Relaxed structures from a DFT study of a Si vacancy near the interface of pseudomorphic Si0.5Ge0.5 on Si(001)

They can include metastable forms and reference structures, such as a clean host or a free molecule. Learned potentials proposed many of the starting structures, and made any amorphous part.

A periodic cell (Ge60Si179, charge +2), relaxed in r2SCAN:
239
Lattice="12.174 0 0 0 12.174 0 0 0 33.1968" pbc="T T T"
Ge 7.907 0.598 0.705
Si 11.592 1.82 0.681
Si 3.043 3.029 0.732
Si 6.67 4.267 0.679
Ge 10.338 5.468 0.67
Ge 1.822 6.675 0.722
Si 5.458 7.964 0.702
Ge 9.111 9.162 0.715
Ge 0.622 10.314 0.715
Si 4.263 11.575 0.738
Ge 0.017 0.025 2.123
Si 3.649 1.215 2.119
Ge 7.246 2.455 2.119
Ge 10.993 3.63 2.108
Si 2.405 4.82 2.116
Ge 6.068 6.11 2.065
Ge 9.775 7.313 2.138
Si 1.222 8.5 2.135
Si 4.885 9.764 2.109
Si 8.476 10.963 2.139
Si 1.858 0.62 3.52
Si 5.44 1.796 3.526
Ge 9.123 3.044 3.528
Si 0.622 4.261 3.527
Ge 4.221 5.478 3.507
Ge 7.892 6.727 3.537
Si 11.628 7.879 3.524
Ge 3.051 9.15 3.519
Si 6.676 10.364 3.519
Ge 10.313 11.559 3.518
Si 6.073 0 4.908
Ge 1.216 2.43 4.95
Ge 4.854 3.622 4.95
Si 0.016 6.067 4.897
Si 3.64 7.307 4.91
Si 7.278 8.564 4.905
Ge 10.984 9.701 4.913
Si 2.459 11.007 4.911
Ge 9.717 1.214 4.999
Ge 8.491 4.873 4.973
Si 7.843 0.618 6.334
Ge 1.837 6.662 6.319
Ge 5.467 7.904 6.296
Ge 9.114 9.091 6.329
Ge 0.638 10.418 6.337
Si 4.259 11.598 6.284
Si 11.569 1.817 6.379
Si 3.03 3.056 6.37
Si 6.678 4.221 6.359
Ge 10.387 5.479 6.354
Ge 3.65 1.216 7.75
Si 7.255 2.417 7.723
Si 10.983 3.627 7.732
Ge 1.196 8.525 7.741
Ge 4.844 9.779 7.705
Ge 8.541 10.99 7.729
Si 0 0.038 7.787
Si 2.455 4.851 7.752
Ge 6.075 6.053 7.758
Si 9.712 7.281 7.763
Si 5.477 1.864 9.15
Ge 9.122 3.017 9.083
Si 7.914 6.694 9.127
Si 10.374 11.549 9.143
Si 1.813 0.62 9.162
Ge 0.622 4.239 9.161
Si 4.239 5.443 9.154
Ge 11.521 7.904 9.183
Ge 3.029 9.152 9.181
Ge 6.692 10.368 9.153
Si 4.827 3.641 10.54
Ge 8.507 4.871 10.522
Si 2.396 10.998 10.539
Ge 6.1 0.062 10.578
Ge 9.73 1.184 10.553
Si 1.258 2.417 10.574
Si 0.027 6.077 10.564
Ge 3.652 7.263 10.583
Ge 7.305 8.497 10.567
Si 10.908 9.755 10.556
Ge 10.365 5.49 11.946
Ge 0.58 10.365 11.938
Si 7.929 0.618 12.008
Ge 11.598 1.805 11.97
Si 3.045 3.047 11.961
Ge 6.661 4.22 11.957
Si 1.815 6.636 11.967
Si 5.484 7.882 11.968
Si 9.118 9.182 11.959
Ge 4.209 11.602 11.953
Ge 1.208 8.482 13.34
Ge 4.878 9.725 13.339
Si 3.641 1.258 13.356
Si 7.328 2.423 13.379
Ge 10.952 3.653 13.409
Si 2.427 4.847 13.366
Ge 6.048 6.077 13.412
Ge 9.683 7.338 13.363
Si 8.552 10.979 13.357
Si 12.152 12.155 13.389
Ge 1.822 0.616 14.745
Ge 5.475 1.831 14.775
Si 9.096 3.061 14.78
Si 0.63 4.27 14.762
Si 4.205 5.451 14.795
Si 7.9 6.662 14.788
Ge 11.534 7.942 14.802
Ge 3.053 9.075 14.789
Ge 6.725 10.377 14.766
Si 10.35 11.556 14.756
Si 6.076 0.003 16.191
Ge 9.721 1.215 16.16
Ge 1.214 2.466 16.198
Si 4.857 3.669 16.177
Si 8.507 4.862 16.167
Ge -0.001 6.064 16.197
Si 3.641 7.251 16.198
Ge 7.305 8.492 16.187
Si 10.935 9.782 16.186
Ge 2.434 10.948 16.198
Si 6.684 4.266 17.537
Si 7.883 0.599 17.561
Si 11.549 1.827 17.581
Si 3.071 3.057 17.576
Si 10.313 5.449 17.565
Si 1.834 6.696 17.589
Si 5.447 7.891 17.563
Si 9.146 9.137 17.566
Si 0.574 10.351 17.572
Si 4.279 11.568 17.572
Si 12.164 -0.001 18.937
Si 3.653 1.218 18.926
Si 7.288 2.437 18.909
Si 10.932 3.638 18.943
Si 2.437 4.873 18.946
Si 6.08 6.079 18.922
Si 9.739 7.298 18.915
Si 1.195 8.528 18.933
Si 4.86 9.729 18.918
Si 8.506 10.952 18.921
Si 1.826 0.609 20.292
Si 5.472 1.833 20.284
Si 9.099 3.028 20.299
Si 0.598 4.256 20.286
Si 4.269 5.482 20.303
Si 7.911 6.69 20.273
Si 11.548 7.904 20.3
Si 3.035 9.136 20.286
Si 6.686 10.336 20.282
Si 10.326 11.562 20.292
Si 1.204 2.43 21.647
Si 8.514 4.87 21.644
Si 7.299 8.512 21.636
Si 6.072 12.169 21.631
Si 9.719 1.195 21.666
Si 4.862 3.649 21.654
Si 12.173 6.083 21.65
Si 3.646 7.32 21.654
Si 10.935 9.747 21.659
Si 2.429 10.948 21.657
Si 7.863 0.586 23.037
Si 11.544 1.823 23.01
Si 3.03 3.041 23.005
Si 6.69 4.262 23.003
Si 10.345 5.473 23.002
Si 1.831 6.695 23.01
Si 5.497 7.924 23.025
Si 9.089 9.122 23.037
Si 0.596 10.346 23.013
Si 4.278 11.561 23.027
Si 3.626 1.211 24.362
Si 7.295 2.44 24.366
Si 10.95 3.655 24.368
Si 2.43 4.865 24.367
Si 6.082 6.082 24.366
Si 9.755 7.302 24.365
Si 1.235 8.526 24.36
Si 4.912 9.747 24.382
Si 8.469 10.941 24.402
Si 12.138 12.167 24.361
Si 1.8 0.601 25.727
Si 5.478 1.78 25.706
Si 9.119 3.061 25.723
Si 0.603 4.264 25.727
Si 4.263 5.455 25.722
Si 7.904 6.738 25.707
Si 11.579 7.923 25.731
Si 3.084 9.135 25.732
Si 10.297 11.562 25.75
Si 9.737 1.24 27.094
Si 1.212 2.437 27.082
Si 4.872 3.624 27.089
Si 8.513 4.893 27.091
Si -0.001 6.092 27.086
Si 3.645 7.287 27.079
Si 7.295 8.564 27.063
Si 10.96 9.745 27.09
Si 2.429 10.953 27.077
Si 6.109 12.133 27.061
Si 7.915 0.586 28.425
Si 11.57 1.833 28.449
Si 3.043 3.036 28.439
Si 6.693 4.257 28.435
Si 10.344 5.488 28.442
Si 1.822 6.698 28.448
Si 5.466 7.942 28.408
Si 9.112 9.169 28.427
Si 0.612 10.354 28.448
Si 4.276 11.534 28.412
Si 0.01 0.006 29.806
Si 3.666 1.214 29.788
Si 7.285 2.424 29.8
Si 10.956 3.656 29.805
Si 2.438 4.872 29.801
Si 6.089 6.094 29.786
Si 9.71 7.307 29.792
Si 1.216 8.531 29.804
Si 4.862 9.734 29.804
Si 8.518 10.967 29.823
Si 11.548 7.93 31.142
Si 1.845 0.598 31.165
Si 5.466 1.823 31.169
Si 9.129 3.029 31.151
Si 0.618 4.257 31.159
Si 4.259 5.492 31.16
Si 7.892 6.704 31.16
Si 3.04 9.133 31.17
Si 6.681 10.35 31.163
Si 10.36 11.577 31.164
Si 9.763 1.224 32.529
Si 1.241 2.436 32.53
Si 4.849 3.656 32.533
Si 8.477 4.85 32.502
Si 12.168 6.094 32.485
Si 3.663 7.318 32.53
Si 7.272 8.525 32.526
Si 10.951 9.747 32.511
Si 2.468 10.96 32.54
Si 6.055 12.165 32.528

A periodic cell (Ge60Si179, net moment 2 μB), relaxed in r2SCAN:
239
Lattice="12.174 0 0 0 12.174 0 0 0 33.1968" pbc="T T T"
Ge 7.918 0.613 0.691
Si 11.602 1.835 0.67
Si 3.059 3.051 0.717
Si 6.682 4.288 0.668
Ge 10.349 5.493 0.667
Ge 1.841 6.694 0.709
Si 5.474 7.985 0.688
Ge 9.125 9.18 0.703
Ge 0.639 10.328 0.694
Si 4.278 11.591 0.724
Ge 0.033 0.036 2.107
Si 3.661 1.231 2.103
Ge 7.255 2.47 2.105
Ge 11.001 3.644 2.094
Si 2.418 4.836 2.106
Ge 6.078 6.126 2.053
Ge 9.788 7.333 2.131
Si 1.234 8.515 2.122
Si 4.898 9.78 2.097
Si 8.486 10.978 2.127
Si 1.871 0.63 3.509
Si 5.45 1.805 3.515
Ge 9.132 3.054 3.518
Si 0.63 4.271 3.516
Ge 4.232 5.489 3.498
Ge 7.902 6.741 3.528
Si 11.64 7.892 3.517
Ge 3.062 9.162 3.509
Si 6.687 10.375 3.512
Ge 10.325 11.568 3.506
Si 6.081 0.008 4.9
Ge 1.224 2.438 4.939
Ge 4.862 3.629 4.942
Si 0.024 6.074 4.888
Si 3.648 7.315 4.902
Si 7.286 8.572 4.899
Ge 10.994 9.711 4.906
Si 2.468 11.016 4.902
Ge 9.725 1.221 4.988
Ge 8.497 4.881 4.964
Si 7.851 0.622 6.327
Ge 10.394 5.482 6.347
Ge 1.844 6.665 6.312
Ge 5.474 7.909 6.292
Ge 9.123 9.095 6.323
Ge 0.647 10.424 6.333
Si 4.267 11.602 6.279
Si 11.576 1.821 6.372
Si 3.036 3.06 6.364
Si 6.686 4.225 6.353
Ge 3.653 1.217 7.746
Si 7.26 2.417 7.718
Si 10.988 3.628 7.726
Si 2.46 4.852 7.748
Ge 1.201 8.526 7.737
Ge 4.848 9.78 7.702
Ge 8.546 10.99 7.724
Si 0.004 0.04 7.784
Ge 6.08 6.054 7.754
Si 9.718 7.281 7.758
Si 5.48 1.861 9.147
Ge 9.126 3.014 9.08
Si 7.919 6.691 9.125
Si 10.378 11.545 9.142
Si 1.816 0.616 9.163
Ge 0.626 4.236 9.159
Si 4.242 5.441 9.153
Ge 11.525 7.9 9.182
Ge 3.032 9.149 9.181
Ge 6.697 10.365 9.151
Si 4.828 3.635 10.539
Ge 8.511 4.865 10.52
Si 2.394 10.99 10.541
Ge 6.1 0.056 10.577
Ge 9.731 1.177 10.552
Si 1.259 2.41 10.575
Si 0.03 6.071 10.566
Ge 3.654 7.257 10.585
Ge 7.306 8.491 10.567
Si 10.909 9.747 10.556
Ge 10.367 5.479 11.95
Ge 0.578 10.351 11.944
Si 7.928 0.608 12.009
Ge 11.597 1.794 11.972
Si 3.046 3.038 11.963
Ge 6.663 4.211 11.956
Si 1.816 6.626 11.973
Si 5.484 7.874 11.973
Si 9.119 9.171 11.962
Ge 4.208 11.593 11.955
Ge 4.873 9.714 13.345
Si 3.636 1.245 13.359
Si 7.324 2.411 13.378
Ge 10.951 3.639 13.414
Si 2.427 4.833 13.372
Ge 6.051 6.064 13.415
Ge 9.683 7.325 13.37
Ge 1.204 8.466 13.352
Si 8.549 10.967 13.359
Si 12.148 12.14 13.391
Ge 1.816 0.6 14.75
Ge 5.473 1.813 14.777
Si 9.091 3.044 14.782
Si 0.629 4.251 14.771
Si 4.21 5.432 14.8
Si 7.9 6.645 14.797
Ge 11.527 7.918 14.819
Ge 3.05 9.062 14.8
Ge 6.723 10.362 14.772
Si 10.345 11.539 14.762
Ge 9.709 1.198 16.165
Ge 1.208 2.443 16.209
Si 4.857 3.646 16.185
Si 8.503 4.839 16.177
Ge 12.163 6.03 16.216
Si 3.641 7.23 16.2
Ge 7.302 8.476 16.195
Si 10.928 9.764 16.195
Ge 2.424 10.935 16.211
Si 6.072 12.16 16.199
Si 7.877 0.575 17.575
Si 11.533 1.809 17.587
Si 3.074 3.028 17.586
Si 6.684 4.235 17.551
Si 10.297 5.406 17.595
Si 1.833 6.67 17.588
Si 5.443 7.87 17.571
Si 9.139 9.117 17.578
Si 0.559 10.337 17.583
Si 4.275 11.549 17.58
Si 3.66 1.192 18.95
Si 7.287 2.405 18.937
Si 2.43 4.841 18.944
Si 6.074 6.051 18.924
Si 9.733 7.272 18.924
Si 1.196 8.503 18.925
Si 4.855 9.71 18.927
Si 8.499 10.931 18.94
Si 12.135 12.164 18.946
Si 10.902 3.585 18.989
Si 1.802 0.599 20.279
Si 5.486 1.795 20.324
Si 0.588 4.233 20.289
Si 4.256 5.453 20.299
Si 7.904 6.657 20.277
Si 11.552 7.882 20.29
Si 3.021 9.119 20.282
Si 6.677 10.313 20.297
Si 10.311 11.543 20.32
Si 9.077 2.937 20.381
Si 12.169 6.065 21.647
Si 3.645 7.293 21.641
Si 7.301 8.486 21.641
Si 2.392 10.945 21.632
Si 1.184 2.412 21.651
Si 4.858 3.628 21.663
Si 8.509 4.835 21.657
Si 10.929 9.712 21.653
Si 6.086 12.124 21.696
Si 9.639 1.069 21.811
Si 11.53 1.798 23.021
Si 3.016 3.034 23.007
Si 6.691 4.224 23.017
Si 10.344 5.463 23.001
Si 1.822 6.691 23
Si 5.474 7.902 22.995
Si 9.105 9.106 22.992
Si 0.579 10.341 23.002
Si 4.208 11.559 22.98
Si 7.811 0.344 23.282
Si 9.755 7.311 24.349
Si 4.921 9.774 24.326
Si 3.643 1.217 24.361
Si 7.296 2.381 24.389
Si 10.949 3.645 24.369
Si 2.432 4.872 24.362
Si 6.096 6.078 24.361
Si 1.24 8.533 24.351
Si 12.153 12.163 24.375
Si 6.859 10.583 25.436
Si 1.816 0.621 25.721
Si 5.448 1.872 25.737
Si 9.119 3.057 25.728
Si 0.603 4.275 25.72
Si 4.26 5.5 25.715
Si 7.926 6.732 25.703
Si 11.58 7.936 25.712
Si 3.082 9.164 25.7
Si 10.331 11.593 25.735
Si 7.374 8.684 26.911
Si 6.126 0.028 27.015
Si 9.748 1.24 27.088
Si 1.221 2.454 27.079
Si 4.862 3.693 27.091
Si 8.526 4.902 27.075
Si 0.013 6.112 27.075
Si 3.673 7.342 27.057
Si 10.968 9.77 27.064
Si 2.455 10.977 27.064
Si 5.537 8.005 28.333
Si 7.912 0.64 28.428
Si 11.578 1.853 28.445
Si 3.045 3.072 28.442
Si 6.704 4.291 28.436
Si 10.357 5.503 28.434
Si 1.846 6.729 28.429
Si 9.135 9.171 28.406
Si 0.629 10.375 28.424
Si 4.296 11.582 28.397
Si 6.11 6.158 29.739
Si 0.025 0.022 29.792
Si 3.676 1.234 29.773
Si 7.306 2.459 29.798
Si 10.97 3.68 29.802
Si 2.449 4.906 29.794
Si 9.731 7.336 29.776
Si 1.231 8.554 29.789
Si 4.893 9.762 29.759
Si 8.528 10.989 29.785
Si 4.287 5.531 31.132
Si 7.909 6.727 31.144
Si 11.565 7.945 31.131
Si 3.07 9.156 31.138
Si 6.699 10.373 31.141
Si 10.364 11.593 31.14
Si 1.858 0.623 31.154
Si 5.477 1.852 31.158
Si 9.14 3.061 31.153
Si 0.631 4.284 31.156
Si 6.067 0.012 32.508
Si 9.776 1.241 32.513
Si 1.252 2.454 32.519
Si 4.862 3.687 32.513
Si 8.492 4.881 32.494
Si 0.009 6.119 32.481
Si 3.682 7.344 32.511
Si 7.288 8.547 32.507
Si 10.963 9.767 32.492
Si 2.489 10.976 32.517

A periodic cell (Ge60Si179, charge -1, net moment 1 μB), relaxed in r2SCAN:
239
Lattice="12.174 0 0 0 12.174 0 0 0 33.1968" pbc="T T T"
Ge 7.923 0.609 0.679
Si 11.605 1.831 0.657
Si 3.065 3.049 0.7
Si 6.687 4.284 0.654
Ge 10.351 5.489 0.653
Ge 1.843 6.687 0.69
Si 5.48 7.982 0.676
Ge 9.129 9.177 0.69
Ge 0.643 10.323 0.678
Si 4.282 11.589 0.709
Ge 6.084 6.123 2.042
Ge 0.037 0.032 2.095
Si 3.665 1.229 2.09
Ge 7.259 2.467 2.094
Ge 11.004 3.64 2.083
Si 2.421 4.832 2.092
Ge 9.791 7.33 2.12
Si 1.237 8.509 2.108
Si 4.902 9.777 2.085
Si 8.49 10.974 2.117
Si 1.875 0.627 3.498
Si 5.454 1.803 3.506
Ge 9.135 3.051 3.51
Si 0.634 4.268 3.506
Ge 4.236 5.486 3.487
Ge 7.906 6.738 3.52
Si 11.644 7.888 3.507
Ge 3.065 9.158 3.498
Si 6.691 10.372 3.503
Ge 10.33 11.565 3.497
Si 6.084 0.006 4.894
Ge 1.227 2.435 4.932
Ge 4.865 3.627 4.935
Si 0.029 6.071 4.88
Si 3.651 7.312 4.894
Si 7.29 8.569 4.892
Ge 10.998 9.707 4.899
Si 2.472 11.013 4.894
Ge 9.729 1.218 4.982
Ge 8.501 4.877 4.958
Si 7.854 0.619 6.323
Si 6.688 4.222 6.349
Ge 10.398 5.48 6.343
Ge 1.848 6.663 6.308
Ge 5.477 7.906 6.287
Ge 9.127 9.092 6.319
Ge 0.651 10.422 6.328
Si 4.27 11.599 6.274
Si 11.58 1.818 6.369
Si 3.039 3.058 6.359
Ge 3.655 1.215 7.744
Si 7.262 2.414 7.716
Si 10.992 3.626 7.724
Si 2.463 4.85 7.746
Ge 1.205 8.524 7.735
Ge 4.851 9.777 7.7
Ge 8.55 10.988 7.722
Si 0.008 0.038 7.782
Ge 6.082 6.051 7.752
Si 9.721 7.279 7.756
Si 5.483 1.86 9.148
Ge 9.13 3.011 9.079
Si 7.922 6.689 9.125
Si 10.381 11.543 9.142
Si 1.819 0.613 9.165
Ge 0.63 4.234 9.16
Si 4.245 5.439 9.153
Ge 11.529 7.898 9.182
Ge 3.035 9.147 9.182
Ge 6.7 10.363 9.151
Si 4.83 3.633 10.542
Ge 8.514 4.864 10.521
Si 2.398 10.988 10.546
Ge 6.102 0.054 10.58
Ge 9.735 1.175 10.554
Si 1.262 2.409 10.578
Si 0.034 6.069 10.569
Ge 3.657 7.255 10.588
Ge 7.309 8.49 10.57
Si 10.913 9.745 10.559
Si 7.931 0.607 12.012
Ge 11.601 1.792 11.978
Si 3.049 3.037 11.97
Ge 6.665 4.211 11.96
Ge 10.37 5.478 11.954
Si 1.819 6.624 11.98
Si 5.487 7.873 11.978
Si 9.122 9.17 11.965
Ge 0.581 10.348 11.951
Ge 4.211 11.593 11.962
Si 3.64 1.245 13.37
Si 7.326 2.409 13.384
Ge 10.953 3.638 13.421
Si 2.429 4.832 13.381
Ge 6.055 6.064 13.421
Ge 9.686 7.324 13.375
Ge 1.206 8.463 13.363
Ge 4.876 9.713 13.354
Si 8.551 10.966 13.364
Si 12.152 12.138 13.4
Ge 1.819 0.598 14.763
Ge 5.478 1.815 14.789
Si 9.092 3.043 14.79
Si 0.629 4.25 14.781
Si 4.214 5.432 14.809
Si 7.904 6.645 14.806
Ge 11.528 7.914 14.832
Ge 3.052 9.062 14.813
Ge 6.727 10.361 14.781
Si 10.347 11.538 14.77
Ge 9.708 1.196 16.175
Ge 1.205 2.442 16.22
Si 4.865 3.65 16.2
Si 8.506 4.839 16.187
Ge 12.16 6.025 16.232
Si 3.647 7.229 16.212
Ge 7.308 8.475 16.206
Si 10.928 9.764 16.206
Ge 2.426 10.933 16.229
Si 6.076 12.159 16.21
Si 7.879 0.573 17.59
Si 11.529 1.804 17.602
Si 3.075 3.029 17.59
Si 6.692 4.245 17.572
Si 10.294 5.401 17.616
Si 1.834 6.67 17.597
Si 5.45 7.87 17.585
Si 9.142 9.118 17.596
Si 0.557 10.336 17.599
Si 4.283 11.546 17.596
Si 9.737 7.272 18.942
Si 1.197 8.5 18.937
Si 4.874 9.708 18.947
Si 3.655 1.194 18.953
Si 7.289 2.407 18.951
Si 10.893 3.573 19.012
Si 2.432 4.84 18.951
Si 6.095 6.067 18.953
Si 8.501 10.931 18.962
Si 12.119 12.159 18.967
Si 1.797 0.597 20.281
Si 5.477 1.802 20.325
Si 0.59 4.225 20.297
Si 4.26 5.46 20.303
Si 7.917 6.696 20.325
Si 11.556 7.884 20.308
Si 3.029 9.118 20.284
Si 6.691 10.308 20.334
Si 9.07 2.914 20.418
Si 10.306 11.525 20.36
Si 3.664 7.3 21.648
Si 2.385 10.941 21.627
Si 1.171 2.4 21.661
Si 4.854 3.635 21.666
Si 8.515 4.839 21.663
Si 0.004 6.059 21.65
Si 7.386 8.537 21.731
Si 10.908 9.683 21.695
Si 6.068 12.139 21.697
Si 9.6 1.031 21.869
Si 11.521 1.767 23.037
Si 3.01 3.031 23.007
Si 6.686 4.245 23.018
Si 10.354 5.456 23.008
Si 1.834 6.691 22.999
Si 5.499 7.928 22.994
Si 0.584 10.334 22.995
Si 4.192 11.564 22.97
Si 9.136 9.271 23.186
Si 7.726 0.315 23.36
Si 9.775 7.321 24.321
Si 4.92 9.794 24.321
Si 3.637 1.218 24.361
Si 7.274 2.406 24.384
Si 10.949 3.629 24.365
Si 2.435 4.871 24.361
Si 6.102 6.1 24.36
Si 1.246 8.529 24.351
Si 12.142 12.128 24.394
Si 6.892 10.681 25.327
Si 10.227 11.456 25.579
Si 1.812 0.609 25.711
Si 5.436 1.89 25.739
Si 9.118 3.034 25.72
Si 0.606 4.262 25.714
Si 4.264 5.509 25.708
Si 7.948 6.745 25.687
Si 11.59 7.918 25.712
Si 3.089 9.169 25.691
Si 7.39 8.734 26.845
Si 6.12 0.033 26.992
Si 9.75 1.151 27
Si 3.681 7.35 27.049
Si 10.986 9.777 27.034
Si 1.219 2.44 27.07
Si 4.854 3.705 27.089
Si 8.533 4.898 27.056
Si 0.025 6.1 27.069
Si 2.459 10.974 27.06
Si 5.565 8.024 28.293
Si 7.922 0.633 28.39
Si 11.552 1.819 28.395
Si 3.039 3.069 28.434
Si 6.711 4.293 28.421
Si 10.362 5.494 28.421
Si 1.857 6.726 28.421
Si 9.146 9.174 28.369
Si 0.632 10.365 28.409
Si 4.303 11.584 28.382
Si 6.119 6.17 29.712
Si 9.732 7.338 29.749
Si 4.901 9.761 29.74
Si 0.026 0.016 29.77
Si 3.679 1.231 29.761
Si 7.317 2.45 29.771
Si 10.97 3.655 29.769
Si 2.452 4.902 29.788
Si 1.238 8.551 29.777
Si 8.532 10.985 29.758
Si 1.858 0.619 31.136
Si 5.487 1.849 31.138
Si 9.144 3.054 31.134
Si 0.626 4.272 31.134
Si 4.298 5.532 31.113
Si 7.916 6.726 31.125
Si 11.566 7.941 31.111
Si 3.08 9.151 31.122
Si 6.707 10.371 31.122
Si 10.366 11.589 31.12
Si 6.073 0.009 32.492
Si 9.78 1.236 32.496
Si 1.254 2.449 32.505
Si 4.871 3.685 32.493
Si 8.496 4.877 32.476
Si 0.007 6.111 32.46
Si 3.688 7.34 32.497
Si 7.292 8.545 32.491
Si 10.965 9.763 32.475
Si 2.493 10.972 32.5
